## RuAl in Pm-3m, Os on Al's site, rich limits set by the pure elements or spontaneous vacancies, ignoring other compounds
RPBE on r2SCAN geometries results
remark: not checked against measurements
heat of solution of bulk osmium at the Ru-rich limit: 0.75 eV
heat of solution of bulk osmium at the Al-rich limit: 2.02 eV

## hexagonal C2SiTi3 in P63/mmc, No. 194, point defect Rh_C
r2SCAN meta-GGA results
remark: not checked against measurements
defect formation energy of dissolved Rh, carbon chemical potential from diamond, Rh from its bulk: 4.88 eV

## cubic Mo3Si in Pm-3n, No. 223, point defect Ru_Mo
optB86b-vdW on r2SCAN geometries results
remark: not checked against measurements
defect formation energy of dissolved Ru, chemical potentials fixed by bulk Ru and bulk Mo: 0.55 eV

## amorphous LaAlO3, one He atom, at one cell's lowest site, centred 2.49 Å from the nearest atom of the undisturbed glass, closest contact He to O 2.57 Å
rev-vdW-DF2 on r2SCAN+rVV10 geometries results
remark: not checked against measurements; a learned potential made the glass; a lower site may be missing
E_sol (vs. free gas, < 0 if bound): 0.26 eV